DFT results

DFT (r2SCAN) predicts that rhombohedral VCoRu₃Al₃ (space group R-3m) has a spin polarisation of the current, negative for the minority spin of 0.00 %, a lowest plasma frequency of any direction of 3.96 eV, a highest plasma frequency of any direction of 3.97 eV, a resistivity times mean free path of 13.8 10⁻¹⁶ Ω m², a resistivity times mean free path, along the best axis of 13.5 10⁻¹⁶ Ω m² and a resistivity times mean free path, along the worst axis of 14.4 10⁻¹⁶ Ω m².
DFT (r2SCAN) predicts that tetragonal manganese aluminum (space group I4₁/amd) has a spin polarisation of the current, negative for the minority spin of 54 %, a lowest plasma frequency of any direction of 3.52 eV, a highest plasma frequency of any direction of 5.09 eV, a resistivity times mean free path of 15.5 10⁻¹⁶ Ω m², a resistivity times mean free path, along the best axis of 14.1 10⁻¹⁶ Ω m² and a resistivity times mean free path, along the worst axis of 19.3 10⁻¹⁶ Ω m².
DFT (r2SCAN) predicts that monoclinic Co₇Al₃ (space group C2/m) has a spin polarisation of the current, negative for the minority spin of 82 %, a lowest plasma frequency of any direction of 4.97 eV, a highest plasma frequency of any direction of 5.92 eV, a resistivity times mean free path of 11.1 10⁻¹⁶ Ω m², a resistivity times mean free path, along the best axis of 8.3 10⁻¹⁶ Ω m² and a resistivity times mean free path, along the worst axis of 14.6 10⁻¹⁶ Ω m².
DFT (r2SCAN) predicts that cubic nickel beryllide (space group Pm-3m) has a spin polarisation of the current, negative for the minority spin of 0.00 %, a lowest plasma frequency of any direction of 6.59 eV, a highest plasma frequency of any direction of 6.59 eV, a resistivity times mean free path of 7.5 10⁻¹⁶ Ω m², a resistivity times mean free path, along the best axis of 7.5 10⁻¹⁶ Ω m² and a resistivity times mean free path, along the worst axis of 7.5 10⁻¹⁶ Ω m².
DFT (r2SCAN) predicts that theta-copper dialuminide (space group I4/mcm) has a spin polarisation of the current, negative for the minority spin of 0.00 %, a lowest plasma frequency of any direction of 8.54 eV, a highest plasma frequency of any direction of 9.09 eV, a resistivity times mean free path of 7.9 10⁻¹⁶ Ω m², a resistivity times mean free path, along the best axis of 6.9 10⁻¹⁶ Ω m² and a resistivity times mean free path, along the worst axis of 8.4 10⁻¹⁶ Ω m².
DFT (r2SCAN) gives CaCu5-type lanthanum pentanickel a spin polarisation of the current, negative for the minority spin of 7 %, a lowest plasma frequency of any direction of 3.68 eV, a highest plasma frequency of any direction of 4.43 eV, a resistivity times mean free path of 12.4 10⁻¹⁶ Ω m², a resistivity times mean free path, along the best axis of 9.7 10⁻¹⁶ Ω m² and a resistivity times mean free path, along the worst axis of 14.4 10⁻¹⁶ Ω m².
DFT (r2SCAN) gives VRu2Os3 (space group P-62m) a spin polarisation of the current, negative for the minority spin of 0.00 %, a lowest plasma frequency of any direction of 5.13 eV, a highest plasma frequency of any direction of 5.82 eV, a resistivity times mean free path of 7.1 10⁻¹⁶ Ω m², a resistivity times mean free path, along the best axis of 5.3 10⁻¹⁶ Ω m² and a resistivity times mean free path, along the worst axis of 8.6 10⁻¹⁶ Ω m².
DFT (r2SCAN) gives Ta2MnCo3 (space group R-3m) a spin polarisation of the current, negative for the minority spin of -1 %, a lowest plasma frequency of any direction of 2.57 eV, a highest plasma frequency of any direction of 2.96 eV, a resistivity times mean free path of 13.6 10⁻¹⁶ Ω m², a resistivity times mean free path, along the best axis of 12.5 10⁻¹⁶ Ω m² and a resistivity times mean free path, along the worst axis of 16.4 10⁻¹⁶ Ω m².
DFT (r2SCAN) predicts that CaCu5-type ThCo₅ has a spin polarisation of the current, negative for the minority spin of 43 %, a lowest plasma frequency of any direction of 3.14 eV, a highest plasma frequency of any direction of 3.94 eV, a resistivity times mean free path of 15.0 10⁻¹⁶ Ω m², a resistivity times mean free path, along the best axis of 12.1 10⁻¹⁶ Ω m² and a resistivity times mean free path, along the worst axis of 17.1 10⁻¹⁶ Ω m².
DFT (r2SCAN) gives ScNiAl (space group Cmcm) a spin polarisation of the current, negative for the minority spin of 0.00 %, a lowest plasma frequency of any direction of 2.51 eV, a highest plasma frequency of any direction of 4.39 eV, a resistivity times mean free path of 13.5 10⁻¹⁶ Ω m², a resistivity times mean free path, along the best axis of 10.0 10⁻¹⁶ Ω m² and a resistivity times mean free path, along the worst axis of 26.9 10⁻¹⁶ Ω m².
DFT (r2SCAN) predicts that rhombohedral ScHfCuAl₃ (space group R-3m) has a spin polarisation of the current, negative for the minority spin of -14 %, a lowest plasma frequency of any direction of 3.40 eV, a highest plasma frequency of any direction of 3.54 eV, a resistivity times mean free path of 16.5 10⁻¹⁶ Ω m², a resistivity times mean free path, along the best axis of 16.3 10⁻¹⁶ Ω m² and a resistivity times mean free path, along the worst axis of 16.9 10⁻¹⁶ Ω m².
DFT (r2SCAN) predicts that HfCo2Si2 (space group Pbcm) has a spin polarisation of the current, negative for the minority spin of 53 %, a lowest plasma frequency of any direction of 2.47 eV, a highest plasma frequency of any direction of 3.24 eV, a resistivity times mean free path of 19.5 10⁻¹⁶ Ω m², a resistivity times mean free path, along the best axis of 14.5 10⁻¹⁶ Ω m² and a resistivity times mean free path, along the worst axis of 27.0 10⁻¹⁶ Ω m².
DFT (r2SCAN) gives Zr6Tc3Ni13Si7 (space group R3m) a spin polarisation of the current, negative for the minority spin of 0.00 %, a lowest plasma frequency of any direction of 1.29 eV, a highest plasma frequency of any direction of 1.68 eV, a resistivity times mean free path of 33.9 10⁻¹⁶ Ω m², a resistivity times mean free path, along the best axis of 26.3 10⁻¹⁶ Ω m² and a resistivity times mean free path, along the worst axis of 39.6 10⁻¹⁶ Ω m².
DFT (r2SCAN) predicts that orthorhombic Re₃Ni₂Ir (space group Pmma) has a spin polarisation of the current, negative for the minority spin of 0.00 %, a lowest plasma frequency of any direction of 2.90 eV, a highest plasma frequency of any direction of 4.22 eV, a resistivity times mean free path of 12.9 10⁻¹⁶ Ω m², a resistivity times mean free path, along the best axis of 9.8 10⁻¹⁶ Ω m² and a resistivity times mean free path, along the worst axis of 17.0 10⁻¹⁶ Ω m².
DFT (r2SCAN) gives cubic Fe₇Co₈Al (space group Pm-3m) a spin polarisation of the current, negative for the minority spin of 86 %, a lowest plasma frequency of any direction of 5.70 eV, a highest plasma frequency of any direction of 5.70 eV, a resistivity times mean free path of 13.3 10⁻¹⁶ Ω m², a resistivity times mean free path, along the best axis of 13.3 10⁻¹⁶ Ω m² and a resistivity times mean free path, along the worst axis of 13.3 10⁻¹⁶ Ω m².
DFT (r2SCAN) gives monoclinic Ta₂NiCuAl₂ (space group C2/m) a spin polarisation of the current, negative for the minority spin of 17 %, a lowest plasma frequency of any direction of 3.17 eV, a highest plasma frequency of any direction of 3.67 eV, a resistivity times mean free path of 15.1 10⁻¹⁶ Ω m², a resistivity times mean free path, along the best axis of 13.3 10⁻¹⁶ Ω m² and a resistivity times mean free path, along the worst axis of 18.4 10⁻¹⁶ Ω m².
DFT (r2SCAN) gives CsCl-type cobalt monoaluminide a spin polarisation of the current, negative for the minority spin of 0.00 %, a lowest plasma frequency of any direction of 4.28 eV, a highest plasma frequency of any direction of 4.28 eV, a resistivity times mean free path of 19.5 10⁻¹⁶ Ω m², a resistivity times mean free path, along the best axis of 19.5 10⁻¹⁶ Ω m² and a resistivity times mean free path, along the worst axis of 19.5 10⁻¹⁶ Ω m².